Q: What does SCAN give for the (110) LiNaSe surface (F-43m) (13.8 Å thick) (remark: doubtful: the cells may differ in a second way, such as a distortion that only some of them made, so their differences needn't come from the stated change)?
A: The electron affinity is 1.8 eV.

Q: What does r2SCAN give for CdSnSb2 (R3m) (remark: doubtful: it includes the strain energy of another functional's geometry)?
A: The formation energy from the elements is 0.0 eV/atom.

Task: estimate the TPSS result for a ruthenium dopant on an iron site in L12 FePt₃ (doped with 25% ruthenium) (remark: not the ground state).
Answer: density of states within about 0.4 eV of the Fermi energy 1.180 states/eV per atom, spin polarization around the Fermi energy -21.38 %, net spin magnetic moment per cell 14.18 Bohr magnetons and maximum spin magnetic moment on a single atom 3.215 Bohr magnetons

Task: estimate the PBE+D3(BJ) result for TiHfS₂Se₂ (Pm).
Answer: density of states within about 0.4 eV of the Fermi energy 0.191 states/eV per atom